Crystal	Case	Method	Remark	Initial-state O 1s binding-energy shift (relative to its element's mean in the defect-free film) [eV]	Initial-state O 1s binding-energy shift (relative to the same atom without the defect) [eV]
amorphous In-Ga-Zn oxide (In:Ga:Zn = 3:1:1)	O atom (bonded to 2 In and 2 Zn; to 2 In and 1 Zn without the defect; 3.25 Å from the defect) at an O vacancy holding one H (charge -1; as H on metal; the missing O was bonded to 2 In and 1 Zn; nearest metals In at 1.6 Å, In at 2.1 Å, In at 2.2 Å, Zn at 2.6 Å and Zn at 3.1 Å)	r2SCAN	not checked against measurements; a learned potential made the glass; it may ionize in a larger cell; metals trap two of the electrons, and in HSE06 such forms are almost never as stable as charge +1; without the cell's charged background, about 0.2 eV higher per unit of positive charge; with the core hole its sign may differ	-0.20	0.22